α-germanium, substitutional Te impurity (Te(Ge)), charge state +1, 1 unpaired electron by HSE (remark: from a small supercell, whose images affect the defect strongly) => Te self-force constant along the softest principal axis 7.8 eV/Å², on-site force constant of Te along the intermediate principal axis 7.8 eV/Å², on-site force constant of Te along the stiffest direction 8.0 eV/Å²